Computed values

When FePd3Ni4 [I4/mmm] is calculated with EAM (force field), the frequency of the lowest Γ-point optical mode (negative values denote imaginary frequencies) is 104.6 1/cm.

We ran PET-MAD-S 1.6 (machine-learned potential) on BeZn5S4Te2 [P3m1, trigonal] and found that its frequency of the lowest Γ-point optical mode (negative values denote imaginary frequencies) is 35.72 1/cm.